First-principles data

| formula | system | functional | remark | result |
|---|---|---|---|---|
| m-HfO2 (001) slab in vacuum (P21/c, 6 cation layers) | uncapped, biaxial strain: +3% | r²SCAN+rVV10 | the same calculation in HSE06 missed its lab check; the k-mesh can miss a band edge | ionisation energy I from bulk Ev (mean of top and bottom faces) 7.55 eV |
| m-ZrO2 (011) slab in vacuum (P21/c, 8 cation layers) | with 1 NH in place of 1 O per face in a 38 Å² surface unit cell | HSE06 on r²SCAN+rVV10 geometries | not checked against measurements; sensitive to the arrangement of H; the k-mesh can miss a band edge | ionisation potential averaged over the two faces 6.65 eV; average electron affinity (EA) of the top and bottom surfaces 1.70 eV; theoretical electronic band gap (counting any surface states) 4.95 eV |
| a free-standing (-111) film of 6 cation layers cut from monoclinic (P21/c) Hf0.5Zr0.5O2 | Hf and Zr in alternate planes, bare, doped with 2 N for O and 1 O vacancy per 44 Å² cell, dopants in the outermost cation layer | one-shot HSE06 on r²SCAN+rVV10 orbitals and geometries | not checked against measurements; the k-mesh can miss a band edge | vacuum level on the side nearer the dopants minus the valence band edge energy 6.48 eV; ionization energy (IE) on the side opposite the dopants 7.41 eV; depth of the conduction band minimum below the vacuum level of the face near the dopants 1.68 eV; EA (far face) 2.61 eV; theoretical electronic band gap (counting any surface states) 4.80 eV |